HSE06 hybrid DFT gives strontium niobium sulfide (SrNbS3) (space group Pm-3m, #221) (remark: doubtful: it includes the strain energy of another functional's geometry) a formation energy per atom of -1.45 eV atom⁻¹.

DFT (PBEsol) predicts that Mg4Sn2S3Te3 (space group P3m1) has a formation energy per atom of -0.82 eV atom⁻¹.

r2SCAN meta-GGA gives tin lead cadmium selenide (Sn4PbCdSe6) (space group C2/m, #12) a formation energy per atom of -0.49 eV atom⁻¹.

DFT (PBEsol) predicts that WNb2MoAs4 (space group Pmm2) has a formation energy per atom of -0.43 eV atom⁻¹.

SCAN predicts that Sr3Ca3As4P2 (space group P-62m, #189) (remark: doubtful: it includes the strain energy of another functional's geometry) has a formation energy per atom of -1.23 eV atom⁻¹.

r2SCAN meta-GGA gives cesium copper bromide (CsCuBr2) (space group P4/nmm, #129) a formation energy per atom of -1.27 eV atom⁻¹.

r2SCAN+rVV10 predicts that H8Co3P2O12 (space group P2_1/c, #14) has a formation energy per atom of -1.54 eV atom⁻¹.

WC predicts that La3ZnN (space group P4/mmm) has a formation energy per atom of -0.72 eV atom⁻¹.

MACE-MPA-0 (machine-learned potential) gives Nb2W5 (space group R-3m) a formation energy per atom of -0.06 eV atom⁻¹.

MS-B86bl predicts that Ti5WZn2 intermetallic (space group I4/mmm, #139) has a formation energy per atom of -0.10 eV atom⁻¹.

MACE-MPA-0+D3(BJ) (machine-learned potential) gives Pb3Hg2S4Se (space group R3m, #160) a formation energy per atom of -0.41 eV atom⁻¹.

GAM predicts that Hg2Mg2STe3 (space group Pmmm, #47) has a formation energy per atom of -0.07 eV atom⁻¹.